Task: estimate the PET-OMAD-S (machine-learned potential) result for rhombohedral ordered SnS0.4Se0.6 (R-3m).
Answer: lowest zone-center optical phonon frequency (negative if imaginary) 27.20 cm⁻¹